Calculated properties

B3LYP-D4/C-PCM run on intermediate in the aqueous cleavage of the Al-N bond of [Al(OH)3-NH2]⁻ (a cluster model of AlN in an alkali) by H3PO4, 3 further explicit waters, etchant at 1 mol/L, a path on which the metal first binds the new group; at this point: with the bond whole and a new group other than water on the metal finished: Al(central)–N(leaving) bond length = 2.040 Å
DFT (LDA) run on ZrO₂ in the polar orthorhombic Pca2_1 phase, (011) film at +1% biaxial strain, single domain, axis 1 the long one and 3 along the polarization as counted from fluorite (remark: not checked against measurements) finished: elastic stiffness C44 = 86 GPa, elastic stiffness C55 = 88 GPa, elastic stiffness C66 = 126 GPa
optB88-vdW//rev-vdW-DF2 run on decomposition of adsorbed Al(CH₃)Cl to adsorbed AlCl and adsorbed CH₃ on the Co(0001) surface (remark: the same calculation in rev-vdW-DF2 missed its lab check; no saddle, as the path falls straight to the products) finished: barrier along the proposed path, relative to the adsorbed reactant = 0.31 eV
PW6B95-D3(BJ)//ωB97X-D3(BJ) run on abstraction SiH₃CH₃(g) + Br(g) → SiH₂CH₃(g) + HBr(g) finished: molar reaction enthalpy ΔrH at T = 298 K = 21.8 kJ/mol
DFT (r2SCAN) run on a-InGaZnO₄ obtained at a quenching rate of 270 K ps⁻¹, H atom (of a hydroxyl; nearest O at 0.963 and 2.88 Å; its O has In at 2.15 Å (which has 6 O), In at 2.23 Å (5 O)) at interstitial H (charge -1; as a hydroxyl; nearest metals In at 2.7 Å, In at 2.8 Å, Ga at 3.2 Å, In at 3.5 Å and Zn at 3.5 Å) (remark: such values missed their lab check, which had only other elements; a learned potential made the glass; it may ionize in a larger cell; metals trap two of the electrons, and in HSE06 such forms are almost never as stable as charge +1) finished: ²H NMR quadrupolar coupling parameter C_Q = 0.318 MHz, asymmetry ηQ of the quadrupole coupling tensor = 0.03
DFT (LDA) run on polar orthorhombic (Pca21) Hf0.5Zr0.5O2 with Al on 6.25% of the cation sites, Ga on 6.25% of the cation sites and compensating vacancies on 3.12% of the O sites, stress-free, one quasi-random Hf14Zr14Al2Ga2O62 cell (remark: not checked against measurements; the polar phase is strongly distorted) finished: calculated energy gap (counting any defect levels) = 3.84 eV
DFT (r2SCAN) run on amorphous multicomponent oxide with In, Ga and Zn cations in a mole ratio of 1:1:4, Zn atom (bonded to 4 O at 1.94 to 2.09 Å) (the lower in coupling of 2 such), defect-free, quenched sample 3 (remark: such values missed their lab check; a learned potential made the glass) finished: ⁶⁷Zn quadrupole coupling constant (C_Q) = 17.5 MHz, asymmetry ηQ of the quadrupole coupling tensor = 0.72
r2SCAN+rVV10//rev-vdW-DF2 run on CHNCHC* → CCHNC* + H* on Co/Si-terminated CoSi(100) (remark: not checked against measurements; the slab's lower magnetic state isn't used) finished: reaction energy for separately adsorbed reactants and products = 0.61 eV
ωB97M-V//ωB97X-D3(BJ) run on gaseous AuCl2, name: gold dichloride (remark: a ground state's spin is unsure) finished: ΔE for cation relaxation from the neutral equilibrium structure = 0.00 eV
PBE0-D3(BJ)//ωB97X-D3(BJ) run on gas-phase dissociative electron attachment e⁻ + SnMe3Et → SnMe2Et⁻ + CH3 (remark: not checked against measurements) finished: thermochemical onset at 0 K = 1.39 eV
DD-r2SCAN run on beta-Si₃N₄, Hg(Si), net spin 1 μB at charge -1 and 0 μB at charge -2 (remark: such values missed their lab check) finished: emission linewidth at 0 K for electron capture by the -1 charge state = 0.52 eV, full width at half maximum of the emission band at 0 K for hole capture at charge -2 = 0.48 eV
rev-vdW-DF2 run on a 5-atom Cu cluster on bare InP(110), lowest form found, unreacted with the surface (remark: the same calculation in r2SCAN+rVV10 missed its lab check; an atom lies within the surface; may include a change of the surface itself; includes the cost of raising sunken adatoms to the surface; rests on an intact structure that is metastable against reacting with the surface) finished: Eb = [n E_adatom/slab − E_cluster/slab − (n − 1) E_slab]/n = 0.54 eV, E_(N−1) + E1 − EN (adsorbed clusters and isolated adatom) = 0.34 eV